Computed values

Formula  Space group  System  Method  Remark  Result
stack of MoSe2, WSe2 and WSe2 (bottom to top) in AbA BcB AbA stacking  -  sites lettered from the bottom, anions in capitals, strained to a common lattice  LDA  not checked against measurements  valence band edge referenced to the upper vacuum level -5.082 eV; conduction band edge with respect to the vacuum level above the slab -4.074 eV
aqueous conversion of [Ti(C9H6NO)(OH)3(H2O)] (distorted octahedral, singlet, ligand bound by 1 phenolic O and 1 ring N) to [Ti(C9H6NO)(OH)3] (trigonal bipyramidal, singlet, ligand bound by 1 phenolic O and 1 ring N)  -  balanced by liquid water; ligand, in any protonation state: 8-hydroxyquinolinate  r2SCAN-D4/SMD//B3LYP-D4 with no outer waters  not checked against measurements  ΔG° at 25 °C 3.3 kJ mol⁻¹
β-Ga2O3  C2/m  Hf on Ga's site, on the 4i site with 6 O neighbours at a mean 2.00 Å  r2SCAN with HSE06 band edges + a hydrogenic model with r2SCAN's band mass  spin-orbit coupling matters here, and is left out; less sure for a partly filled d or f shell; the host's gap may be too narrow; this method missed its lab check  (1+/0) level relative to the valence band maximum 4.17 eV; (1+/0) level's depth below the conduction band minimum 0.03 eV
a-InGaZnO (In:Ga:Zn = 1:1:2)  -  O atom (bonded to 1 In, 1 Ga and 2 Zn; to 1 In, 1 Ga and 1 Zn without the defect; 3.54 Å from the defect) at an O vacancy holding one H (charge -1; as H on metal; the missing O was bonded to 2 In and 2 Zn; nearest metals Zn at 1.6 Å, In at 1.9 Å, Zn at 2.3 Å, In at 2.8 Å and Zn at 3.5 Å)  r2SCAN  such values missed their lab check; a learned potential made the glass; metals trap two of the electrons, and in HSE06 such forms are almost never as stable as charge +1  oxygen-17 quadrupolar coupling C_Q -1.09 MHz; EFG asymmetry parameter η 0.80
a-GaZnO (Ga:Zn = 5:1)  -  Ga atom (neighbours O at 1.82, 1.90 and 1.93 Å; H at 2.03 Å; nearest metal Ga at 2.87 Å; 1.67 Å from the defect) at an O vacancy holding one H (charge 0; as H on metal; the missing O was bonded to 3 Ga; nearest metals Ga at 1.3 Å, Ga at 1.7 Å, Ga at 2.8 Å, Ga at 3.3 Å and Ga at 3.5 Å)  r2SCAN  a learned potential made the glass; this form is never the stable one in HSE06  integrated s spin density within the atom's PAW sphere 0.032 electrons; p-projected spin density integrated over the atomic PAW sphere 0.041 electrons; d spin density integrated over the atom's PAW sphere 0.011 electrons
amorphous InGaZnO4 surface at a coverage of 6.9 OH per nm²  -  surface Zn atom (bonded to 4 O; 1.8 Å below the surface's top heavy atom; one of 2 alike)  r2SCAN ΔSCF on r2SCAN+rVV10 geometries  its lab check passed, but had no case like this; one small patch, and a learned potential made the glass; the surface is metastable, as it has a lower form  ΔBE(Zn 2p3/2) vs. the substrate peak 0.40 eV; ΔBE_initial(Zn 2p3/2) vs. substrate peak 0.12 eV; final-state contribution to the Zn 2p3/2 core-level shift relative to the substrate peak 0.28 eV
4H-carborundum  -  interstitial Ti  DD-RSH-CAM  a lower state may be missing; less sure for a partly filled d or f shell; a charge may not be stable; this method missed its lab check  (0/1−) level relative to the valence band maximum 3.32 eV; (0/1−) level's depth below the conduction band minimum 0.02 eV
α-quartz silicon dioxide  -  complex of a Si monovacancy and interstitial Li, in its lowest form at each charge  r2SCAN  not checked against measurements  ΔV_rel (q = -2, E_F = E_V) 10.0 Å^3; relaxation volume for q = -2, E_F at the CBM -19.9 Å^3
Zn-site-doped InGaZnO4 (R3m, Sb/(Sb + Zn) = 6.25 at.%, N_Sb = 7.7×10²⁰ cm⁻³)  -  crystal with Ga and Zn in separate layers, periodic array of neutral dopants, at the undoped r2SCAN lattice, site symmetry m, no spin-orbit coupling  LAK on r2SCAN geometries  the same calculation in HSE06 missed its lab check  calculated Δ(E_C − E_V) of the pristine host with the same density n of jellium-compensated electrons 0.010 eV; increase in the optical gap ΔE_g,opt (undoped host, equal electron density in jellium) 0.990 eV; optical effective mass m*_opt of the dopant-free host with as many extra electrons and a uniform neutralizing background 0.393 m_0; intraband plasma frequency of the pure host at equal electron doping with a homogeneous neutralizing background 1.64 eV
bare Mo(110) versus AlN(0001), with NH2 on three in four of the top Al atoms and NH3 on the rest  -  initial uptake of MoO2Cl2 after the inhibitor (dimethylamino)trimethylsilane (100 Pa; a full layer wherever it stays), precursor at 10 Pa  transition-state theory on optB88-vdW//r2SCAN+rVV10 (no better than guessing on published processes)  r2SCAN+rVV10 missed its lab check on sticking probabilities; first steps on ideal surfaces, not a film's selectivity; the limits are for a further step that takes 1 s or no time; this approach missed its lab check on selectivity; uptake on AlN is rough; uptake on Mo(110) may be too high  lower limit of log10 r_uptake(Mo(110)) − log10 r_uptake(AlN) at 250 °C 3.0; lower limit of log10 r_uptake(Mo(110)) − log10 r_uptake(AlN) at 400 °C 3.7; lower limit of log10 r_uptake(Mo(110)) − log10 r_uptake(AlN) at 550 °C 4.0; log10(uptake rate on Mo(110) / uptake rate on AlN) at 250 °C, upper limit 6.0; log10(uptake rate on Mo(110) / uptake rate on AlN) at 400 °C, upper limit 5.9; log10(uptake rate on Mo(110) / uptake rate on AlN) at 550 °C, upper limit 5.9
FeAl6  Cmcm  r2SCAN structure, axes b < a < c  r2SCAN + Boltzmann transport with a constant relaxation time  this method missed its lab check on Hall coefficients for a constant mean free path; a component's sign depends on the scattering that is assumed; so anisotropic that a polycrystal's value can lie far from the mean  ordinary R_H (B ∥ a, B → 0, 295 K) 0.234 ×10⁻¹⁰ m³/C; initial slope dρ_H/dB of the ordinary Hall resistivity for B ∥ b at 295 K (negative if electron-like) 3.84 ×10⁻¹⁰ m³/C; ordinary weak-field Hall coefficient at 295 K with the field along the c axis (negative for electron-like carriers) 22.4 ×10⁻¹⁰ m³/C; ordinary ⟨R_H⟩ (295 K, B → 0, orientation average) 8.83 ×10⁻¹⁰ m³/C
the gas-phase dissociative ionization e⁻ + InHI → InH⁺ + I + 2 e⁻  -  -  r2SCAN-D4//ωB97X-D3(BJ)  not checked against measurements  thermochemical reaction threshold ΔE(0 K) 9.73 eV